A molybdenum-on-yttrium substitution (Mo_{Y}) in fergusonite yttrium orthoniobate (C2/c, #15) (sublattice concentration 1/4) was studied in HSE06, where its calculated energy gap between occupied and unoccupied states equals 2.538 eV and its net magnetic moment of the simulation cell (spin only) equals 3 μ_B.